rev-vdW-DF2//r²SCAN+rVV10 gives the reaction N-H* + Ru(PhEt)(Et-chd) → N-Ru(PhEt)(Et-chd·H)* (Ru(PhEt)(Et-chd) = (1-ethyl-1,4-cyclohexadiene)(ethylbenzene)ruthenium) on amorphous Si2N2O (1.7 NH2/nm², 3.4 OH/nm², 3.4 NH/nm²) (1.18 nm² cell) (remark: r2SCAN+rVV10 missed its lab check on barriers; a lower path may exist; its edge-sharing tetrahedra may be unusually reactive; one patch of a glass that a learned potential made; the slab has a lower form) an E_TS − E_IS, with the adsorbed state as initial state (IS) of 1.77 eV and an E_TS relative to the separated reactants of 0.94 eV.